First-principles data

Compound, Symmetry, System, Method, Remark, Result
β-CdP₂, -, "P monovacancy, site 8b at 0.02 0.02 0.63, in the growth that favours it most", r2SCAN with HSE06 band edges, further charges may be stable, E_form at the VBM (q = +1) 1.23 eV; E_form at the VBM (q = 0) 2.07 eV; E_form at the VBM (q = -1) 3.16 eV
Ba₃Sr₃Sb₂N₂, "P6₃/mmc, hexagonal", "Sb on the N site, in the growth that favours it most", r2SCAN+rVV10 with HSE06 band edges, further charges may be stable, E_form at the VBM (q = +2) 3.13 eV; E_form at the VBM (q = +1) 3.50 eV; E_form at the VBM (q = 0) 3.71 eV